Calculated properties

| Formula | Symmetry | System | experiment | Functional | Remark | Result |
|---|---|---|---|---|---|---|
| monoclinic GaAlSe<sub>3</sub> | Cm | - | - | DFT (PBEsol) | - | atomic volume 22 Å^3/atom |
| (110)-oriented monoclinic Mn<sub>2</sub>Fe<sub>2</sub>Co surface | C2/m | d<sub>slab</sub> = 11.1 Å | - | WC | - | work function Φ 4.1 eV |
| Pt3Au | C2/c | (001) surface, 4.6 Å film | - | PW91 | - | DOS near E<sub>F</sub> (about ±0.2 eV) 1.421 states/eV per atom |
| (11-20)-oriented hexagonal ThAg<sub>2</sub> surface | P6/mmm | d<sub>slab</sub> = 12.0 Å | - | r2SCAN meta-GGA | - | DOS near E<sub>F</sub> (about ±0.2 eV) 0.906 states/eV per atom |
| HfZrTi2Nb2N6 | C2 | - | - | r2SCAN meta-GGA | - | average distance between Zr and its 6 nearest neighbours 2.227 angstrom; average distance between Hf and its 6 nearest neighbours 2.189 angstrom |
| orthorhombic PtSi | Pnma | (100) surface, 11.2 Å film | - | optB88-vdW | doubtful: it includes the strain energy of another functional's geometry | γ<sub>surf</sub> 1.6 J/m^2 |
| orthorhombic La<sub>2</sub>NCl<sub>3</sub> | Ibam | neutral interstitial nitrogen, supercell size: 24 atoms, reference: pure elements | - | MACE-MPA-0 (machine-learned potential) | - | E<sub>form</sub> 0.7 eV |
| rock-salt AlAs | Fm-3m | - | AlAs (zincblende, F-43m): formation enthalpy -116.3 kJ/mol (300 K) | DFT (PBEsol) | - | formation energy per atom -0.2 eV atom⁻¹ |
| (100)-oriented monoclinic ordered Ge<sub>0.5</sub>Si<sub>0.5</sub>O<sub>2</sub> surface | P2<sub>1</sub> | d<sub>slab</sub> = 4.4 Å | - | PBE+D3(BJ) | - | VBM depth below vacuum 8.3 eV |
| hexagonal NbMoS<sub>4</sub> | P-6m2 | tantalum-for-niobium substitution, 1/4 substitution | - | GFN1-xTB (tight binding) | - | DOS near E<sub>F</sub> (about ±0.4 eV) 0.455 states/eV per atom |
| CsCl-type TiFe | - | neutral titanium vacancy, 32-atom supercell | - | DFT (PBE) | - | DOS near E<sub>F</sub> (about ±0.4 eV) 0.517 states/eV per atom |
| MgCu3 | R-3m | - | - | PET-OMAD-S (machine-learned potential) | - | formation energy per atom 0.1 eV atom⁻¹ |
| monoclinic In<sub>2</sub>GaAl<sub>3</sub>N<sub>6</sub> | Cm | - | - | HSE06 hybrid DFT | - | theoretical band gap 2.8 eV |
| tetragonal WGeSi | I4mm | aluminum-for-germanium substitution, 1/9 substitution | - | DFT (PBE) | - | lattice parameter a 3.282 angstrom; length of lattice vector c 8.100 angstrom; average distance from the dopant site to its 10 nearest neighbors 2.689 angstrom; ΔV<sub>atom</sub>/V<sub>atom</sub> -0.101 % |
| tetragonal ordered In<sub>0.5</sub>Ga<sub>0.5</sub>N | P-4m2 | - | - | GFN1-xTB (tight binding) | - | bulk elastic modulus 87 GPa |
| monoclinic Li<sub>3</sub>Cd<sub>3</sub>Ag<sub>6</sub>Sn<sub>4</sub> | Cm | - | - | PET-MAD-S 1.6 (machine-learned potential) | - | isotropic shear modulus μ (Hill approximation) 19.88 GPa; Hill-averaged Young's modulus 53.39 GPa; maximum phonon frequency at Γ (simulation cell) 312.3 cm-1 |